Calculated properties

Q: What does DFT-r2SCAN give for BaSr3ZnAu (space group Pmm2, orthorhombic)?
A: The average distance from Ba to its 4 nearest neighbors is 3.400 Å.

Q: What does DFT-r2SCAN give for Ba3SrZnAu (space group Pmm2, orthorhombic)?
A: The average distance from Ba to its 4 nearest neighbors is 3.451 Å.